Simulation summary

HSE06 gives KSc2InS4 [P-6m2] a calculated Eg^dir of 2.77 eV and a calculated energy gap including spin-orbit interaction of 1.83 eV.
r²SCAN+U gives monoclinic Sr2PbMnO6 [No. 14] a total magnetic moment per atom of 0.30 Bohr magnetons per atom.
r2SCAN predicts that monoclinic Ca3RhZn3 [No. 12] has an absorption cross section per unit volume of a small sphere in water from 400 to 700 nm of 30 μm²/μm³ and an absorption cross section per unit volume of a small sphere in water from 700 to 1350 nm of 5.8 μm²/μm³.
r²SCAN+rVV10 gives monoclinic DyIBr2 [No. 12] a minimum Dy–Br interatomic distance of 2.79 Å and a minimum Dy–I interatomic distance of 3.01 Å.
r²SCAN+rVV10 predicts that wurtz-stannite AgCd2GaSe4 has a conduction-band effective mass of 0.11 m0.
r²SCAN+rVV10 gives monoclinic C11H16BrN [No. 4] an energy above the convex hull of 148 meV/atom, an E_coh per atom of 4.54 eV per atom and a crystal density of 1.49 g/cm3.
r2SCAN predicts that K2AlH4F [P4/mmm] has a minimum Al–H interatomic distance of 1.73 Å, a minimum Al–F interatomic distance of 1.89 Å and a minimum K–H interatomic distance of 2.81 Å.
r2SCAN predicts that the 121Sb Mössbauer spectrum of NiPdCuSb [F-43m] has a Sb IS vs. InSb of 2.60 mm/s and a signed quadrupole coupling constant (QCC) of Sb of 0.00 mm/s.
r²SCAN+rVV10 predicts that monoclinic C17H17O5P [No. 4] has an energy offset between the first and second valence bands of 0.25 eV.
r2SCAN predicts that tetragonal VMn4Ga3 [No. 123] has a shear modulus of 46.6 GPa, a Young's modulus E of 120 GPa, a Poisson ratio of 0.29, a crystal density of 7.01 g/cm3, a B of 93.0 GPa and a universal anisotropy index (5G_V/GR + KV/KR − 6) of 3.8.
r²SCAN+rVV10 shifted to the HSE06 gap predicts that triclinic CuC2NH2Br [No. 2] has a 589 nm refractive index along an indicatrix axis inclined at 4° to a of 1.93, a principal refractive index at 589 nm (axis inclined 29° to c) of 2.24 and a RI at 589 nm (vibration direction 47° from b) of 2.50.
r²SCAN+rVV10 gives Cs2Rb3NpS6 [C2/m] a VBM-referenced center of mass of the occupied Np 5f partial DOS of -1.15 eV, a 3p orbital population per S atom (occupied states) of 4.7 and a VBM-referenced center of mass of the occupied S 3p partial DOS of -1.34 eV.
r²SCAN+U predicts that monoclinic Co3Sn(PO4)4 [No. 6] has a total magnetic moment per atom of 0.00 Bohr magnetons per atom.
r²SCAN+rVV10 gives trigonal Zn4MnTe5 [No. 156] a DOS effective mass md* of the conduction band of 2.8 m0, a NC (300 K) of 1.2e+20 per cm³, a splitting between the lowest CB and the next like-spin CB of 0.02 eV, a valence-band hole effective mass of 0.77 m0, a hole DOS effective mass of 1.1 m0 and a Nv at 300 K of 2.7e+19 per cm³.
r2SCAN gives monoclinic La2CuSn2 [No. 12] a main component Vzz of the EFG tensor at Cu of 1.00 ×10²¹ V/m², an EFG asymmetry (Cu) of 0.36, a Cu quadrupolar coupling magnitude of 5.33 MHz and a frequency of the uppermost Cu NQR line of 2.72 MHz.
r2SCAN gives rhombohedral Sr3Pt8Ga [No. 160] a ρλ along the worst axis of 25.3 ×10⁻¹⁶ Ω m².
r2SCAN gives tetragonal YNi2IrB [No. 123] a minimum Ni–B interatomic distance of 2.03 Å, a minimum Ir–B interatomic distance of 2.06 Å and a minimum Y–Ir interatomic distance of 2.87 Å.
r2SCAN predicts that tetragonal Fe4Rh5Pt [No. 123] has a reflectivity at 450 nm of 59 %, a reflectivity at 550 nm of 58 %, a reflectivity at 633 nm of 58 % and a reflectivity at 650 nm of 58 %.
r2SCAN predicts that Mg9InBi2 [P4/mmm] has a mean Bader effective charge QB of Mg of 1.03 e, a mean Bader effective charge QB of In of -3.83 e and a mean Bader effective charge QB of Bi of -2.70 e.
r2SCAN predicts that rhombohedral YRh2Ir [No. 166] has an unscreened Drude ħω_p of 3.44 eV, a minimum unscreened ħω_p over polarizations of 3.30 eV, a lowest plasmon frequency of 9.92 eV, a plasmonic figure of merit −ε′/ε″ at 633 nm of 0.43, an absorptance averaged over the solar spectrum in the opaque limit of 33 % and a visible light transmission (VLT) through a 10 nm film of 18 %.
r2SCAN predicts that tetragonal Sc4Ag3 [No. 139] has a N(EF) of 0.58 per eV per atom.
r2SCAN predicts that rhombohedral Sc8PTe4S3 [No. 166] has an interband ε2 at 3 eV of 6.0 and an interband ε2 at 5 eV of 7.6.
r2SCAN gives monoclinic U2Np3NbN6 [No. 12] a volume magnetization μ0M of 0.61 T and a spin polarization ratio at the Fermi level of 9 %.
r2SCAN gives orthorhombic Ta6Mo5Cr [No. 71] a 5d orbital population per Ta atom (occupied states) of 3.9, a centroid of the occupied Ta 5d PDOS (EF = 0) of -2.16 eV, a 4d orbital population per Mo atom (occupied states) of 5.4, a centroid of the occupied Mo 4d PDOS (EF = 0) of -2.06 eV, a 3d orbital population per Cr atom (occupied states) of 5.0 and a centroid of the occupied Cr 3d PDOS (EF = 0) of -2.02 eV.